First-principles data

compound	symmetry	system	method	remark	result	lab value
ErSb2O4Cl	No. 123	-	TASK	-	computed bandgap energy 1.71 eV	-
Ti2BN	No. 63	under uniaxial strain of -1.5% in the [010] direction	r2SCAN-L	-	density of electronic states g(E) within roughly 0.2 eV on either side of the Fermi level 0.379 states/eV per atom	-
dimanganese boride (Mn2B)	No. 140	-	WC	-	computed bandgap energy 0.00 eV	Mn2B (phase not stated): band gap 0 eV (a metal, no gap)
Mo2As3	No. 12	+0.8% (001) biaxial strain	r2SCAN+SOC	-	density of electronic states g(E) within roughly 0.2 eV on either side of the Fermi level 0.384 states/eV per atom	-
CdPb3Se4	No. 139	-	LAK	-	electron effective mass 0.29 m0	-
CH3Br	No. 36	-	rVV10	-	computed bandgap energy 4.22 eV	-
Zn2Hg2CdS5	No. 160	-	DFT-HSE06	-	computed lowest direct band-gap energy E_dir 1.266 eV	-
VCs2Br4I2	No. 139	-	SevenNet-l3i5 (machine-learned potential)	-	volume 39.6 Å3/atom	-
ordered NbS1.5Te0.5	-	two-dimensional structure, -0.8% uniaxial strain along the shortest lattice vector	DFT-PBEsol	-	density of electronic states g(E) within roughly 0.2 eV on either side of the Fermi level 0.765 states/eV per atom; strain energy 0.527 meV per atom; 2D uniaxial stress σ (positive in tension) -0.589 N/m	-
arsenic monosulfide (AsS)	No. 15	-	HSE06+D3	-	min. S–1NN distance 2.220 angstrom; d_max from S to its first coordination shell 2.228 angstrom	-
YAgSTe	R-3m	-	rev-vdW-DF2	-	hole effective mass (harmonic mean over directions) 0.712 m0	-
TaCaO2	No. 12	-	vdW-DF-C09	-	volume 11.6 Å3/atom	-
Cu2Mg2Cd3As4	No. 164	-	DFT-HSE06	-	computed bandgap energy 0.00 eV	-
Ca4Ba2Si3GeO14	No. 6	-	DFT-r2SCAN	doubtful	hole effective mass (harmonic mean over directions) 4.872 m0	-
TaIr3	I4/mmm	-	MACE-MPA-0 (machine-learned potential)	-	compression modulus 373 GPa	-
ordered Hf0.5Ti0.5O2	No. 113	+1.6% (001) biaxial strain	DFT-PBEsol	-	strain energy 6.077 meV per atom; average in-plane stress (σxx + σyy)/2 (tensile > 0) 5.566 GPa	-